Formula & Space group & System & Theory & Remark & Energy of substitution [eV] \\
\hline
Ti2Te3 & R-3 & I substituting for Te, 1 in 18 & LDA & doubtful: it includes the strain energy of another functional's geometry & -0.30 \\
Ti₆CSb₂ & P6̄2m, hexagonal & point defect Si_C, 1 out of 6 & PET-MAD-S 1.6 (machine-learned potential) & - & -0.94 \\
Ag₃HfS₄ & P4̄3m, cubic & vanadium dopant on a Hf site, 1 out of 4 & AM05 & doubtful: it includes the strain energy of another functional's geometry & 0.76 \\
AlIn₂N₃ & P3m1, trigonal & point defect S_N (site 2 of 6), 1 out of 18 & LDA & doubtful: it includes the strain energy of another functional's geometry & 0.79 \\
CoTeS & - & point defect Se_S in a sheet, 1 out of 12 & r2SCAN-L & doubtful: it includes the strain energy of another functional's geometry & 0.08 \\
La2Cd2PSbO2 & P4mm & F substituting for O, 1 in 8 & SevenNet-0 (machine-learned potential) & - & -0.49 \\
SnFeNb₆ & Pm3̄, cubic & point defect Al_Fe, 1 out of 4 & PET-OMat-S (machine-learned potential) & - & -1.24 \\
Sn₃Au₅In₆Ag & P1, triclinic & point defect Bi_In (site 1 of 6), 1 out of 12 & r²SCAN & doubtful: it includes the strain energy of another functional's geometry & 0.70 \\
AlGaCuHf & Pmmm, orthorhombic & point defect Zn_Ga, 1 out of 8 & N12 & doubtful: it includes the strain energy of another functional's geometry & 0.77 \\
CoIrZr₂ & P4/mmm, tetragonal & point defect Ti_Zr, 1 out of 16 & PET-OMat-S (machine-learned potential) & not the ground state & 0.12 \\
Sc₅Ge₃ & P6₃/mcm, hexagonal & point defect Au_Sc (8-fold site), 1 out of 20 & GGA-PBEsol & - & 1.36 \\
In₃La₅O & Fmmm, orthorhombic & point defect Pb_In (9-fold site), 1 out of 12 & r²SCAN & - & -0.48 \\
ScHfPd6 & P4/mmm & Cu substituting for Pd (next to 8 Pd and 4 Sc), 1 in 24 & PET-OMat-S (machine-learned potential) & - & 0.62 \\
GaMnGe & P4/nmm, tetragonal & point defect Ni_Ge, 1 out of 8 & PET-OMat-S (machine-learned potential) & - & 0.08 \\
CuPt₆Fe & P4/mmm, tetragonal & point defect Ru_Fe, 1 out of 4 & GGA-PBEsol & - & 0.88 \\
Cu4O3 & I41/amd & P substituting for Cu (4-fold site), 1 in 16 & r²SCAN & - & -0.71 \\
Ta₃B₄ & Immm, orthorhombic & point defect Ru_Ta (7-fold site), 1 out of 15 & r²SCAN & - & 1.73 \\
Nb₂Li₂Se₃S & P3m1, trigonal & point defect Ti_Nb (next to 3 S and 3 Se), 1 out of 8 & HSE & doubtful: it includes the strain energy of another functional's geometry & -0.15 \\
AlLiRb₂H₆ & Fm3̄m, cubic & point defect Cs_Rb, 1 out of 8 & r²SCAN & - & 0.20 \\
Ga5Al3P5As3 & P1 & Si substituting for Al (next to 1 As, 1 Ga and 2 P), 1 in 6 & vdW-DF3-opt1 & doubtful: it includes the strain energy of another functional's geometry & 1.15 \\
ZrPdSi & Pnma & Sn substituting for Pd, 1 in 8 & WC & doubtful: it includes the strain energy of another functional's geometry & 2.49 \\
NbO & Pm-3m & H substituting for O, 1 in 12 & HSE & - & 5.01 \\
MoP & P3m1, trigonal & point defect Ta_Mo, 1 out of 18 & HSE & - & -0.38 \\
Sc2Mn3Al & R-3m & Mg substituting for Sc, 1 in 8 & MACE-MPA-0 (machine-learned potential) & - & 0.65 \\